Calculated properties

cobalt distannide [#140], Rh on the Co site (Rh<sub>Co</sub>), on 1 of 8 sublattice sites | PBEsol | near-Fermi-level density of states (DOS, window half-width ≈ 0.4 eV): 0.521 states/eV per atom
GaIn<sub>3</sub>Se<sub>3</sub>S, Pb on the Ga site (Pb<sub>Ga</sub>) in a sheet, on 1 of 4 sublattice sites | r2SCAN | ΔE<sub>sub</sub>: 1.3 eV
NiAu2Zn3 [P4/mmm] | HSE06 (remark: doubtful: it includes the strain energy of another functional's geometry) | formation energy: -0.2 eV/atom
Ga<sub>4</sub>Co<sub>3</sub>Fe [#123], Al on the Ga site (Al<sub>Ga</sub>) (next to 4 Co and 4 Fe), doped with 25% aluminum | r2SCAN (remark: doubtful: the cells may be in different spin or electronic states, so their differences needn't come from the stated change) | near-Fermi-level density of states (DOS, window half-width ≈ 0.4 eV): 0.469 states/eV per atom | spin polarization near the Fermi level: -32.05 % | total magnetic moment per cell: 1.116 μB | maximum site-projected spin moment: 2.002 μB
Sn2ZnO3 [Pmmn], sheet, 1 layer | optB86b-vdW | electron affinity (EA): 2.8 eV
NiSb2O6 [P42/mnm], (100) surface, 4.7 Å film | HSE06 | surface energy γ: 1.3 J/m^2
Mn<sub>2</sub>HfP<sub>2</sub> [#139], (100) slab, 3.8 Å thick | PBEsol | magnetization M: 0.9 μB per atom
Al<sub>5</sub>Pd<sub>4</sub>Co [#123], (110) slab, 6.3 Å thick | PBEsol | WF: 4.9 eV